r2SCAN meta-GGA predicts that N interstitial defect near the interface between SiO2 and the underlying Si3N4 (in amorphous Si3N4, 1.3 Å from interface 1, coordinated by 1 N and 1 Si in charge state +1 and by 1 N and 2 Si in charge state -1) (remark: one site in one model; the same calculation in HSE06 missed its lab check) has a (0/-1) charge transition level above the VBM of amorphous Si3N4 of 2.03 eV.